compound & symmetry & functional & r2SCAN gap with the coupling [eV] & lab value \\
\hline
Ga$_2$Na$_4$S$_5$ & P2$_1$/c & r²SCAN with spin–orbit coupling & 3.20 & - \\
SbAsS3 & Pnma & r²SCAN with spin–orbit coupling & 1.48 & SbAsS3 (amorphous): optical gap 1.93 eV (film, 298 K, indirect allowed Tauc fit, as-prepared, optical transmission) \\
Sb$_2$OS$_2$ (antimony oxysulfide) & C2/m & r²SCAN with spin–orbit coupling & 1.42 & - \\
ordered Cd$_{0.5}$Zn$_{0.5}$O & R3m & r²SCAN with spin–orbit coupling & 0.36 & - \\
C$_{19}$H$_{16}$N$_2$O$_2$ & P-1 & r²SCAN with spin–orbit coupling & 2.70 & - \\
CaCuLaSe$_2$Te & Cmcm & r²SCAN with spin–orbit coupling & 1.14 & - \\
SrSiF6 & Fm-3m & r²SCAN with spin–orbit coupling & 7.96 & - \\
C$_{12}$H$_{17}$N$_3$O$_2$ & P-1 & r²SCAN with spin–orbit coupling & 2.86 & - \\
BiGaSr$_2$Te$_5$ & Cmc2$_1$ & r²SCAN with spin–orbit coupling & 0.75 & - \\
Rb2K3TcO6 & C2/m & r²SCAN with spin–orbit coupling & 1.91 & - \\
AgHf$_3$K$_3$S$_8$ & R-3m & r²SCAN with spin–orbit coupling & 0.36 & - \\
Rb2NiS2 & Immm & r²SCAN with spin–orbit coupling & 0.98 & - \\
C$_{14}$H$_{17}$NO$_3$ & Cc & r²SCAN with spin–orbit coupling & 3.10 & - \\
Hg2Mo2O7 & P2/c & r²SCAN with spin–orbit coupling & 2.52 & - \\
Ba$_6$Br$_2$ClP$_3$ & P-3m1 & r²SCAN with spin–orbit coupling & 1.40 & - \\
Rb2P3 & Fmmm & r²SCAN with spin–orbit coupling & 0.97 & - \\
Au$_2$Cs$_2$P$_2$S$_6$ & C2/m & r²SCAN with spin–orbit coupling & 2.02 & - \\
HgLiS$_2$Tl & C2/m & r²SCAN with spin–orbit coupling & 1.23 & - \\
AlIn$_2$S$_6$Y & C2/c & r²SCAN with spin–orbit coupling & 2.15 & - \\
AgAsCsRb & P2$_1$/m & r²SCAN with spin–orbit coupling & 1.31 & - \\
BaS$_3$SrZn & Pnma & r²SCAN with spin–orbit coupling & 2.56 & - \\
O$_5$PaPbRb & C2/c & r²SCAN with spin–orbit coupling & 1.65 & - \\
ordered K$_{0.5}$Li$_{0.5}$GaH$_4$ & R-3 & r²SCAN with spin–orbit coupling & 5.48 & - \\
Na7Al(CO3)2(HCO3)2F4 & P-1 & r²SCAN with spin–orbit coupling & 5.77 & - \\